Calculated properties

compound & symmetry & case & functional & result \\
\hline
trigonal Ca$_2$Pd$_6$Ge$_3$ & P31m & - & DFT-r2SCAN & unit cell dimension a 7.392 Å; c-axis length 4.271 Å \\
orthorhombic La$_2$Pt$_4$AlSi$_3$ & C222 & - & DFT-r2SCAN & unit cell dimension a 6.067 Å; cell parameter along the b axis 6.078 Å; c-axis length 10.05 Å \\
trigonal Hf$_6$N$_2$O & P$\bar{3}$1m & Se incorporated on the N sublattice, substitution level 1/6 & DFT-r2SCAN & unit cell dimension a 5.660 Å; c-axis length 5.174 Å; mean distance between the dopant and its 6 nearest neighbours 2.520 Å; lattice volume change on a per-atom basis 4.385 % \\
triclinic InHS & P$\bar{1}$ & Sb incorporated on the S sublattice, substitution level 1/8 & r²SCAN+D3(BJ) & unit cell dimension a 3.979 Å; cell parameter along the b axis 3.981 Å; c-axis length 10.10 Å; mean distance between the dopant and its 3 nearest neighbours 2.740 Å; lattice volume change on a per-atom basis 3.341 % \\
Sc2Ni2Zn & Immm & - & DFT-r2SCAN & unit cell dimension a 4.078 Å; cell parameter along the b axis 5.142 Å; c-axis length 7.463 Å; mass density 5.787 g/cm³; average nearest-neighbour interatomic distance 2.479 Å; minimum atomic pair distance r$_{min}$ 2.350 Å \\
LiNbO3-type ZnTiO3 & R3c & Ag substituting for Zn, 12.5% Ag & DFT-r2SCAN & unit cell dimension a 5.113 Å; c-axis length 13.79 Å; mean distance between the dopant and its 6 nearest neighbours 2.263 Å; lattice volume change on a per-atom basis 1.493 % \\
YBiV2O8 & I-4m2 & H substituting for O (site 2 of 2), 12.5% H & DFT-HSE06 & unit cell dimension a 7.290 Å; c-axis length 6.354 Å; ⟨d$_{NN}$⟩ at the dopant site 1.734 Å; lattice volume change on a per-atom basis 2.216 % \\
monoclinic YCuSe$_2$ & P2$_1$/c & Hf incorporated on the Y sublattice, substitution level 1/8 & DFT-r2SCAN & unit cell dimension a 6.547 Å; cell parameter along the b axis 7.249 Å; c-axis length 7.070 Å; mean distance between the dopant and its 11 nearest neighbours 3.030 Å; lattice volume change on a per-atom basis -1.312 % \\
hexagonal LiBaAs & P$\bar{6}$m2 & Sr incorporated on the Ba sublattice, substitution level 1/8 & DFT-r2SCAN & unit cell dimension a 4.512 Å; c-axis length 4.566 Å; mean distance between the dopant and its 12 nearest neighbours 3.432 Å; lattice volume change on a per-atom basis -1.334 % \\
monoclinic Cd$_2$ZnTe$_3$ & Pm & - & DFT-r2SCAN & unit cell dimension a 7.869 Å; cell parameter along the b axis 4.518 Å; c-axis length 11.11 Å \\
tetragonal magnesium dicarbide (MgC$_2$) & P4$_2$/mnm & Cl incorporated on the Mg sublattice, substitution level 1/16 & DFT-HSE06 & unit cell dimension a 3.923 Å; c-axis length 5.005 Å; lattice volume change on a per-atom basis 0.897 % \\
rhombohedral LaRh$_2$CoGa$_4$ & R$\bar{3}$m & - & DFT-r2SCAN & unit cell dimension a 4.175 Å; c-axis length 26.73 Å \\
orthorhombic lanthanum titanium trioxide & - & Bi incorporated on the Ti sublattice, substitution level 1/8 & DFT-r2SCAN & unit cell dimension a 5.714 Å; cell parameter along the b axis 7.992 Å; c-axis length 5.631 Å; mean distance between the dopant and its 6 nearest neighbours 2.274 Å; lattice volume change on a per-atom basis 4.655 % \\
chalcopyrite copper aluminum sulfide & - & Pt incorporated on the Cu sublattice, substitution level 1/8 & DFT-r2SCAN & unit cell dimension a 5.303 Å; c-axis length 10.50 Å; mean distance between the dopant and its 4 nearest neighbours 2.392 Å; lattice volume change on a per-atom basis 0.765 % \\
tetragonal FeCo$_5$Ga$_4$ & P4/mmm & - & DFT-PBEsol & unit cell dimension a 2.833 Å; c-axis length 14.19 Å; mass density 9.177 g/cm³; average nearest-neighbour interatomic distance 2.447 Å; minimum atomic pair distance r$_{min}$ 2.417 Å \\
ZrRhAg2 & I4/mmm & - & DFT-r2SCAN & unit cell dimension a 3.844 Å; c-axis length 9.196 Å; mass density 10.02 g/cm³; average nearest-neighbour interatomic distance 2.718 Å; minimum atomic pair distance r$_{min}$ 2.718 Å \\
hexagonal Co$_5$Si$_3$ & P6$_3$/mcm & - & DFT-PBEsol & unit cell dimension a 6.512 Å; c-axis length 4.660 Å \\
trigonal Mg$_3$Cd$_2$ZnSe$_6$ & P3m1 & Cl incorporated on the Se sublattice (next to 1 Mg and 3 Zn), substitution level 1/24 & DFT-r2SCAN & unit cell dimension a 4.250 Å; c-axis length 20.60 Å; mean distance between the dopant and its 4 nearest neighbours 2.715 Å; lattice volume change on a per-atom basis 1.109 % \\
TaMn3Ni12 & P4/mmm & Fe substituting for Ni (site 3 of 5), 8.33% Fe & DFT-PBEsol & unit cell dimension a 3.541 Å; c-axis length 14.15 Å; mean distance between the dopant and its 12 nearest neighbours 2.497 Å; lattice volume change on a per-atom basis 0.042 % \\
hexagonal Ti$_4$C$_2$GeSn & P$\bar{6}$m2 & Mg incorporated on the Sn sublattice, substitution level 1/4 & DFT-r2SCAN & unit cell dimension a 3.113 Å; c-axis length 13.42 Å; mean distance between the dopant and its 12 nearest neighbours 3.049 Å; lattice volume change on a per-atom basis -0.009 % \\
rhombohedral Pd$_3$Ni$_5$ & R$\bar{3}$m & - & DFT-PBEsol & unit cell dimension a 2.611 Å; c-axis length 49.53 Å \\
Ti4Nb4Si5Ge3 & Pm & Sb substituting for Si (site 3 of 5), 1 in 10 & DFT-r2SCAN & unit cell dimension a 8.909 Å; cell parameter along the b axis 3.596 Å; c-axis length 8.950 Å; mean distance between the dopant and its 12 nearest neighbours 2.915 Å; lattice volume change on a per-atom basis 2.246 % \\
KInAu2I4 & I222 & - & DFT-HSE06 & unit cell dimension a 8.530 Å; cell parameter along the b axis 8.654 Å; c-axis length 8.968 Å; mass density 5.295 g/cm³; average nearest-neighbour interatomic distance 2.827 Å; avg. distance from In to its 14 NNs 4.121 Å \\
monoclinic TaSn$_3$S$_8$ & P2/m & P incorporated on the S sublattice (site 1 of 4), substitution level 1/16 & r²SCAN+D3(BJ) & unit cell dimension a 6.411 Å; cell parameter along the b axis 3.595 Å; c-axis length 11.63 Å; mean distance between the dopant and its 3 nearest neighbours 2.568 Å; lattice volume change on a per-atom basis -0.798 % \\